First-principles data

We ran SevenNet-0 (machine-learned potential) on Sn2AsTe (space group R-3m) (remark: without LO-TO splitting) and found that its top zone-centre optical mode is 121 cm^-1.